A C atom (in C13H17HfO; bonded to 3 H and C; one of 2 alike) of reacted Hf(MeCp)2Me(OMe) (split into C13H17HfO (on O) and CH3 (on Cu)) on Cu2O(111) (clean surface) (0.81 nm⁻² coverage) was studied in HSE06 ΔSCF on r²SCAN+rVV10 geometries (remark: its lab check passed, but had no case like this; another termination may be more stable; the surface is metastable, as it has a lower form; includes a rearrangement of the slab; other products may be lower), where its core-level C 1s binding energy (from the vacuum level of the adsorbate-free surface, calibrated to one measured line) equals 290.22 eV. The band of the Si-H stretch of SiH bonded to three Si (4 modes per cell) at the reacting site after the step SiCl4(g) → SiCl3* + Cl* (at two bonded surface atoms (bare Si and bare Si)) on otherwise hydrogen-terminated Si(110) surface (1.3 nm² surface cell) was studied in r²SCAN+rVV10 (remark: the product may have lower forms), where its harmonic wavenumber (intensity-weighted mean) equals 2192 cm-1, its anharmonic wavenumber (Morse estimate) equals 2114 cm-1 and its harmonic wavenumber with D in place of H equals 1576 cm-1. Within TASK, (V_O + N) near the interface of amorphous SiO2 with overlying monoclinic HfO2(001) (d = 0.5 Å from interface 2 into m-HfO2) (remark: one site in one model; the same calculation in HSE06 missed its lab check) is found to have a transition level above valence band of monoclinic HfO2 (0/-1) of 1.52 eV. Within r²SCAN on HSE06 geometries, C_O–F_O in hafnia (Pca21) (charge 0, spin 1/2, on the O site with 3 Hf at a mean 2.10 Å and the O site with 4 Hf at a mean 2.18 Å, about C1 symmetry, nucleus: O with 3 Hf at 2.01 to 2.17 Å, 2.82 Å from the atom with the most spin) (remark: this charge is never the stable one; the electron may be partly the host's own) is found to have a quadrupole coupling eQVzz/h of ¹⁷O of 1.66 MHz and a net spin on the atom (in its Voronoi cell) of 0.019 electrons. B_Al–O_N in w-aluminum nitride (charge -1, C1 but nearly Cs symmetry, atom: the defect's O, with 3 Al as neighbours) was studied in r²SCAN, where its single-atom (Einstein) wavenumber (stiffest axis, with all other atoms held) equals 617 cm-1, its single-atom (Einstein) wavenumber (middle axis, with all other atoms held) equals 595 cm-1 and its single-atom (Einstein) wavenumber (softest axis, with all other atoms held) equals 377 cm-1. Within r²SCAN+rVV10, the etch step (*Ge)SiH3 + H2O(g) → *GeH + SiH3(OH)(g) (H2O breaking the last Si-Ge back bond) on H/Ge(111) at a coverage of one H on every top-layer Ge atom (cell area 1.25 nm²) (remark: its k-points omit Γ, so the gap may be too wide) is found to have a highest occupied level of the slab (before the step, relative to vacuum) of -4.67 eV, a lowest unoccupied level of the slab (before the step, relative to vacuum) of -3.19 eV and a highest occupied level of the slab (after the step, with any gaseous product gone, relative to vacuum) of -4.69 eV. Within B2GP-PLYP-D3(BJ)//ωB97X-D3(BJ), gaseous TiCl4(AsH3) (name: (arsine)tetrachlorotitanium) (remark: not checked against measurements) is found to have an adiabatic electron affinity (the anion is in loosely held pieces) of 2.62 eV and an anion vertical detachment energy (the anion is in loosely held pieces) of 3.10 eV. interstitial O at the interface between SiO2 and Si0.5Ge0.5(001) strained to the Si lattice (0.8 Å from interface 2 inside Si0.5Ge0.5, charge-dependent bonding: 2 Si at 0, 2 Si at -2) was studied in HSE (remark: one site in one model), where its net spin moment (charge state 0) equals 0.00 μB, its length of the O atom's shortest bond, to Si (charge state 0) equals 1.613 Å and its intrinsic atomic orbital (IAO) charge of the O atom (charge state 0) equals -0.91 e. Within HSE, an O vacancy near the interface of HfO2 on Ge(001) (0.4 Å into the amorphous HfO2 from interface 1, the upper (001) face of Ge against HfO2, at a site bonded to 2 Ge + 1 Hf) (remark: one site in one model; the carrier is trapped on other atoms nearby) is found to have a net spin moment (charge state +1) of 1 μB, a shortest distance across the vacancy, Ge-Hf (charge state +1) of 3.61 Å and a largest Hirshfeld spin of one atom, on Ge (charge state +1) of 0.42 μB. an added Y atom in a-Ir45Ta55 (seeded in the largest open-volume sites and relaxed, site-averaged) was studied in r²SCAN (remark: a learned potential made the glass), where its Bader charge of Y (at the easiest hop's saddle) equals 1.45 e, its Bader volume of Y (at the easiest hop's saddle) equals 14.0 Å³, its magnetic moment of Y (at the easiest hop's saddle) equals 0 μB and its distance from Y to its nearest atom (at the easiest hop's saddle) equals 2.64 Å. One impact of a neutral 25 eV Xe atom on bare Cu(111) (incident along the normal, aimed at a point 0.1 Å from the highest Cu atom, on a line that passes 0.10 Å from Cu at the top and 1.36 Å from Cu 2.1 Å below the top, slab at 0 K) was studied in r²SCAN molecular dynamics (remark: one trajectory, not a mean), where its kinetic energy of the reflected Xe equals 1.88 eV, its share of its energy that the reflected Xe keeps equals 7.5 %, its exit angle of the reflected Xe (from the normal) equals 5 degrees and its scattering angle of the reflected Xe (from its incident direction) equals 175 degrees. Within r²SCAN+rVV10, an N dangling bond (backed by three Ga) near the interface of Si3N4 on the polar faces of GaN (1.0 Å into the GaN from interface 2, the N face, (000-1), of GaN against Si3N4, total charge 0, reaction: N• + H2 → N-H + H) (remark: one path at one site in one model; not checked against measurements) is found to have a reaction energy from separated reactants to separated products of 0.50 eV.